DFT results

| Formula | Symmetry | System | Theory | Remark | Result |
|---|---|---|---|---|---|
| BaSrMn₄O₈ | P3̄1m | - | BEEF-vdW | - | density of states N(E) averaged over approximately E_F ± 0.4 eV 0.376 states/eV per atom; electron spin polarization in an energy window around E_F 97.94 %; largest local magnetic moment (spin contribution) 3.577 μB |
| Ti₈NiCu₃ | P4/mmm | - | HSE06 hybrid DFT | - | density of states N(E) averaged over approximately E_F ± 0.4 eV 0.447 states/eV per atom |
| Mg6ZnAl | Cmmm | P4/mmm order | vdW-DF2 | - | density of states N(E) averaged over approximately E_F ± 0.4 eV 0.397 states/eV per atom |
| Sc₆Ru₃Au₂ | Immm | - | DFT-LDA | - | density of states N(E) averaged over approximately E_F ± 0.4 eV 0.500 states/eV per atom |
| VSn₄S₁₀ | P3̄m1 | on the lattice of VSn4Se10 | r2SCAN+D3(BJ) | - | density of states N(E) averaged over approximately E_F ± 0.4 eV 0.195 states/eV per atom; electron spin polarization in an energy window around E_F 87.24 %; largest local magnetic moment (spin contribution) 1.619 μB |
| NbMoSe₄ | P3̄m1 | -3% uniaxial strain along [11-20], other dimensions held | GFN1-xTB (tight binding) | doubtful: it relaxed to a cell whose proportions differ from the given one's by over 8% | density of states N(E) averaged over approximately E_F ± 0.4 eV 0.570 states/eV per atom; E_strain 4.720 meV per atom; uniaxial stress (+ tensile, − compressive) -3.941 GPa |
| C4H10N2Se4 | P21/c | - | TASK | - | density of states N(E) averaged over approximately E_F ± 0.4 eV 0.115 states/eV per atom |
| Nb12O29 | C2/m | +1.6% biaxial strain in the (100) plane | vdW-DF3-opt2 | - | density of states N(E) averaged over approximately E_F ± 0.4 eV 0.179 states/eV per atom |
| FeCo₃Pt₄Ni₆ | Pm | - | DFT (PBEsol) | - | density of states N(E) averaged over approximately E_F ± 0.4 eV 1.236 states/eV per atom; electron spin polarization in an energy window around E_F -61.56 %; largest local magnetic moment (spin contribution) 2.841 μB |
| La2Pt8NiPd | P-6m2 | - | r2SCAN+rVV10 | - | density of states N(E) averaged over approximately E_F ± 0.4 eV 0.688 states/eV per atom |
| Ba6Ni5Se15 | R32 | - | optB88-vdW | - | density of states N(E) averaged over approximately E_F ± 0.4 eV 0.669 states/eV per atom |
| In₃NAsSb | Cm | Cm order with 33% unlike pairs | DFT-LDA | - | density of states N(E) averaged over approximately E_F ± 0.4 eV 0.192 states/eV per atom |